Simulation summary

the gas-phase reaction SiCl(CH3)3 + cyclo[NHSiH2NHSiH2] → Si(CH3)3(cyclo[NSiH2NHSiH2]) + HCl, second reactant: a molecular model of a silazane ring of two Si; surface modeled: silicon nitride; CCSD(T)//ωB97X-D3(BJ) (remark: not checked against measurements; a structure keeps a stray imaginary mode); ΔH‡(298 K) relative to separated reactants on the singlet surface: 109.9 kJ mol⁻¹
gas-phase reaction GaCl2(StBu) → GaCl2(SH) + Me2C=CH2; ωB97M-V//PBE0-D3(BJ) (remark: not checked against measurements); enthalpy of activation, ΔH‡, at T = 298 K for one step: 198.5 kJ mol⁻¹; single-step barrier height in Gibbs free energy at 298 K and 1 bar: 190 kJ mol⁻¹; single-step barrier height in Gibbs free energy at 500 K and 1 bar: 186 kJ mol⁻¹; single-step barrier height in Gibbs free energy at 700 K and 1 bar: 181 kJ mol⁻¹
gas-phase reaction BiPh3 + HF → BiPh2F + C6H6; ωB97M-V//PBE0-D3(BJ) (remark: not checked against measurements; the barrier from the reactants' complex may be much higher); ΔH‡ (298 K), one step, relative to separated reactants: 70.2 kJ mol⁻¹; one-step free-energy barrier at T = 298 K and p = 1 bar, measured from the isolated reactants: 113 kJ mol⁻¹; one-step free-energy barrier at T = 500 K and p = 1 bar, measured from the isolated reactants: 143 kJ mol⁻¹; one-step free-energy barrier at T = 700 K and p = 1 bar, measured from the isolated reactants: 173 kJ mol⁻¹
gas-phase silylation WH2Cp2 + SiH4 → WH2(SiH3)Cp + CpH; r2SCAN-D4//ωB97X-D3(BJ) (remark: not checked against measurements; the saddle lies below the separated products; part of the path wasn't followed, so the barrier may be higher; strong spin-orbit coupling is left out); enthalpy barrier at 298 K with respect to the free reactants on the triplet potential energy surface: 207.6 kJ mol⁻¹
gas-phase oxidative addition IrCp(CO) + H2O → IrHCp(OH)(CO); ωB97M-V//ωB97X-D3(BJ) (remark: this method missed its lab check on activation energies; strong spin-orbit coupling is left out); enthalpy barrier at 298 K with respect to the free reactants on the triplet potential energy surface: 129.4 kJ mol⁻¹
gas-phase reaction SiF3(NEt2) → SiHF3 + EtN=CHMe; CCSD(T)//PBE0-D3(BJ) (remark: not checked against measurements); enthalpy of activation, ΔH‡, at T = 298 K for one step: 304.7 kJ mol⁻¹
the gas-phase reaction SiF3(NHEt) → SiF3(NH2) + C2H4; CCSD(T)//PBE0-D3(BJ) (remark: not checked against measurements); enthalpy of activation, ΔH‡, at T = 298 K for one step: 312.9 kJ mol⁻¹
gas-phase reaction BiH2(NMe2) → BiH + HNMe2; PBE0-D3(BJ) (remark: not checked against measurements; the products need a change of spin); enthalpy of activation, ΔH‡, at T = 298 K for one step: 127.7 kJ mol⁻¹; single-step entropy of activation, ΔS‡, at 298 K and 1 bar: -3 J/(mol K)
gas-phase reaction HfCl3(OEt) → HfHCl3 + MeCHO; ωB97M-V//PBE0-D3(BJ) (remark: not checked against measurements; the saddle lies below the separated products); enthalpy of activation, ΔH‡, at T = 298 K for one step: 209.1 kJ mol⁻¹; single-step barrier height in Gibbs free energy at 298 K and 1 bar: 210 kJ mol⁻¹; single-step barrier height in Gibbs free energy at 500 K and 1 bar: 209 kJ mol⁻¹; single-step barrier height in Gibbs free energy at 700 K and 1 bar: 209 kJ mol⁻¹
ligand redistribution SnCl4(g) + Si2H6(g) → SnHCl3(g) + SiH3SiH2Cl(g); CCSD(T)//ωB97X-D3(BJ) (remark: not checked against measurements; its basis overbinds saddles with such heavy atoms, so the barrier is probably too low); ΔH‡(298 K) relative to separated reactants on the singlet surface: 131.6 kJ mol⁻¹
gas-phase reaction LaCp3 + H2O → LaCp2(OH) + CpH; PBE0-D3(BJ) (remark: not checked against measurements; the saddle lies below the separated products; the barrier from the reactants' complex may be much higher); ΔH‡ (298 K), one step, relative to separated reactants: 27.7 kJ mol⁻¹; activation entropy at 298 K and 1 bar for a single step, relative to separated reactants: -133 J/(mol K)
the gas-phase protolysis SiCl4 + CH3OH → SiCl3OCH3 + HCl; PW6B95-D3(BJ)//ωB97X-D3(BJ) (remark: the same calculation in ωB97M-V missed its lab check on activation energies); ΔH‡(298 K) relative to separated reactants on the singlet surface: 66.8 kJ mol⁻¹
the gas-phase reaction SiF3(NEtMe) → SiF3(NHMe) + C2H4; ωB97M(2)//PBE0-D3(BJ) (remark: not checked against measurements); enthalpy of activation, ΔH‡, at T = 298 K for one step: 314.7 kJ mol⁻¹
gas-phase reaction TiH(NMe2)3 → Ti(NMe2)2 + HNMe2; r2SCAN-D4//PBE0-D3(BJ) (remark: not checked against measurements; the saddle lies below the separated products; the program warned about an electronic state; the products need a change of spin); enthalpy of activation, ΔH‡, at T = 298 K for one step: 215.1 kJ mol⁻¹
gas-phase reaction TiCl4 + HF → TiFCl3 + HCl; PBE0-D3(BJ) (remark: not checked against measurements; the barrier from the reactants' complex may be much higher); ΔH‡ (298 K), one step, relative to separated reactants: 28.7 kJ mol⁻¹; activation entropy at 298 K and 1 bar for a single step, relative to separated reactants: -128 J/(mol K)
the gas-phase reaction Zr(N(CH3)2)4 + SiH(NH2)3 → ZrH(N(CH3)2)3 + Si(NH2)3(N(CH3)2), second reactant: a molecular model of a hydride on nitride; surface modeled: silicon nitride; PBE0-D3(BJ)//ωB97X-D3(BJ) (remark: not checked against measurements; the saddle lies below the separated products; another of the model's groups binds in the highest saddle, which may lie too low); ΔH‡(298 K) relative to separated reactants on the singlet surface: -40.8 kJ mol⁻¹
gas-phase reaction Si(OiPr)4 + H2O → Si(OH)(OiPr)3 + iPrOH; r2SCAN-D4//PBE0-D3(BJ) (remark: not checked against measurements; the barrier from the reactants' complex may be much higher); ΔH‡ (298 K), one step, relative to separated reactants: 79.6 kJ mol⁻¹
formation of WBr4 and CH3Br from WBr5 and CH3 via gas-phase abstraction; ωB97M-V//ωB97X-D3(BJ) (remark: this method missed its lab check on activation energies; strong spin-orbit coupling is left out); enthalpy barrier at 298 K with respect to the free reactants on the triplet potential energy surface: 2.2 kJ mol⁻¹
the gas-phase silylation CoCp(CO)2 + SiH4 → Co(SiH3)(CO)2 + CpH; r2SCAN-D4//ωB97X-D3(BJ) (remark: not checked against measurements; the saddle lies below the separated products); enthalpy barrier at 298 K with respect to the free reactants on the triplet potential energy surface: 160.1 kJ mol⁻¹
the gas-phase reaction In(NEt2)3 → InH(NEt2)2 + EtN=CHMe; CCSD(T)//PBE0-D3(BJ) (remark: not checked against measurements); enthalpy of activation, ΔH‡, at T = 298 K for one step: 145.5 kJ mol⁻¹
gas-phase reaction Mg(OiPr)2 → Mg(OH)(OiPr) + propene; ωB97M(2)//PBE0-D3(BJ) (remark: not checked against measurements); enthalpy of activation, ΔH‡, at T = 298 K for one step: 261.7 kJ mol⁻¹
gas-phase reaction SiH3(NiPr2) + NH3 → SiH3(NH2) + HNiPr2; PBE0-D3(BJ) (remark: not checked against measurements; the barrier from the reactants' complex may be much higher); ΔH‡ (298 K), one step, relative to separated reactants: 103.6 kJ mol⁻¹; activation entropy at 298 K and 1 bar for a single step, relative to separated reactants: -171 J/(mol K)
gas-phase reaction Al(CH3CH(CH2)CH3)2(acac) → Al(CH3C(O)CHC(CH2)O)(CH3CH(CH2)CH3) + CH3CH(CH3)CH3, acac: acetylacetonate; CCSD(T)//PBE0-D3(BJ) (remark: the same calculation in ωB97M-V missed its lab check on main-group barriers); ΔH‡ at 298 K for one step: 220.1 kJ mol⁻¹
the gas-phase reaction HfCpCl3 + Si(OH)2(OSiH3)2 → Hf(OSi(OH)(OSiH3)2)CpCl2 + HCl, second reactant: a molecular model of a geminal silanol; surface modeled: silica; PBE0-D3(BJ)//ωB97X-D3(BJ) (remark: not checked against measurements; the saddle lies below the separated products); ΔH‡(298 K) relative to separated reactants on the singlet surface: -8.5 kJ mol⁻¹
homogeneous gas reaction MoO2Br2 + H → MoO2Br + HBr (abstraction by H); PBE0-D3(BJ)//ωB97X-D3(BJ) (remark: the same calculation in ωB97M-V missed its lab check on activation energies; a far lower saddle may exist); H(TS) − H(separated reactants) at 298 K on the doublet (S = 1/2) surface: 19.2 kJ mol⁻¹
gas-phase reaction InH2(OiPr) → InH2(OH) + propene; ωB97M-V//PBE0-D3(BJ) (remark: not checked against measurements); enthalpy of activation, ΔH‡, at T = 298 K for one step: 251.1 kJ mol⁻¹; single-step barrier height in Gibbs free energy at 298 K and 1 bar: 249 kJ mol⁻¹; single-step barrier height in Gibbs free energy at 500 K and 1 bar: 248 kJ mol⁻¹; single-step barrier height in Gibbs free energy at 700 K and 1 bar: 247 kJ mol⁻¹
the gas-phase reaction BMe2(NHiPr) → BHMe2 + HN=CMe2; ωB97M(2)//PBE0-D3(BJ) (remark: not checked against measurements); enthalpy of activation, ΔH‡, at T = 298 K for one step: 219.8 kJ mol⁻¹
gas-phase reaction ZnH(NEtMe) → ZnH(NHMe) + C2H4; PBE0-D3(BJ) (remark: not checked against measurements); enthalpy of activation, ΔH‡, at T = 298 K for one step: 260.8 kJ mol⁻¹; single-step entropy of activation, ΔS‡, at 298 K and 1 bar: 0 J/(mol K)
the gas-phase reaction La(OMe)3 + NH3 → La(NH2)(OMe)2 + MeOH; r2SCAN-D4//ωB97M-V (remark: not checked against measurements; the saddle lies below the separated products; the reactants first form a complex; the barrier from the reactants' complex may be much higher); ΔH‡ (298 K), one step, relative to separated reactants: -8.6 kJ mol⁻¹
gas-phase proton-transfer reaction MoO2Cl2 + HCOOH → MoO2(HCOO)Cl + HCl; PW6B95-D3(BJ)//ωB97X-D3(BJ) (remark: the same calculation in ωB97M-V missed its lab check on activation energies); ΔH‡(298 K) relative to separated reactants on the singlet surface: 27.7 kJ mol⁻¹
gas-phase reaction Sb(NiPr2)3 → Sb(NHiPr)(NiPr2)2 + propene; ωB97M-V//PBE0-D3(BJ) (remark: not checked against measurements); enthalpy of activation, ΔH‡, at T = 298 K for one step: 265.5 kJ mol⁻¹; single-step barrier height in Gibbs free energy at 298 K and 1 bar: 268 kJ mol⁻¹; single-step barrier height in Gibbs free energy at 500 K and 1 bar: 269 kJ mol⁻¹; single-step barrier height in Gibbs free energy at 700 K and 1 bar: 270 kJ mol⁻¹
ligand redistribution SiH2Cl2(g) + SiH3N(CH3)2(g) → SiHCl2N(CH3)2(g) + SiH4(g); PBE0-D3(BJ)//ωB97X-D3(BJ) (remark: not checked against measurements; part of the path wasn't followed, so the barrier may be higher); ΔH‡(298 K) relative to separated reactants on the singlet surface: 57.6 kJ mol⁻¹